First-principles data

When rhombohedral CuLaOS (R3m, no. 160) is calculated with SOGGA11-X, the computed band-gap energy is 5.3 eV. When CuLaOS (ZrCuSiAs type, P4/nmm) is measured, the band gap is 3.1 eV (direct). When tetragonal CdLa2O2P2Zn (P-4m2, no. 115) is calculated with DFT-LDA, the computed band-gap energy is 0.8 eV. When orthorhombic CN2Nb3W (Imm2, no. 44) is calculated with DFT (PBEsol), the 589 nm reflectivity is 59.68 %, the real refractive index (589 nm) is 3.752, the real refractive index (193 nm) is 1.885 and the imaginary part of the refractive index at 193 nm is 2.100. When tetragonal PtRuTiZn (I-4m2, no. 119) (keeping the TiCoPtZn lattice) is calculated with r2SCAN meta-GGA, the density of states within about 0.4 eV of the Fermi energy is 0.160 states/eV per atom. When tetragonal Si2VZr2 (P4/mbm, no. 127) is calculated with PET-OMAD-S (machine-learned potential), the K0 is 144 GPa. When orthorhombic BiLa2Te (Cmme, no. 67) ((001) biaxial strain, ε = +1.5%) is calculated with PET-OMat-S (machine-learned potential), the total energy per atom referenced to zero strain is 4.025 meV/atom and the half-trace of the in-plane stress tensor (compression negative) is 1.190 GPa. We ran rVV10 on monoclinic C6H8As2 (P21/c, no. 14) and found that its hole effective mass (harmonic mean over directions) is 0.445 mₑ. When orthorhombic RuTa5 (Cmmm, no. 65) (shear strain of +4.5% between the [010] and [100] directions) is calculated with r2SCAN meta-GGA, the computed band-gap energy is 0.0 eV. When tetragonal Ge2Rh2U (I4/mmm, no. 139) (ε_[100] = +1.6%, uniaxial) is calculated with DFT-LDA, the magnetization M is 0.0 Bohr magnetons per atom. We ran HSE06 hybrid DFT on tetragonal AgAuGa2Se4 (I-4, no. 82) (ε_[100] = +1.5%, uniaxial) and found that its computed direct band gap is 0.804 eV, its total energy per atom referenced to zero strain is 0.662 meV/atom and its uniaxial stress σ (positive in tension) is 0.590 GPa. We ran DFT (PBEsol) on trigonal GaN2Y (P-3m1, no. 164) and found that its computed band-gap energy is 0.3 eV. When tetragonal Cd5OTe4 (I-4m2, no. 119) is calculated with r2SCAN0, the computed band-gap energy is 2.1 eV.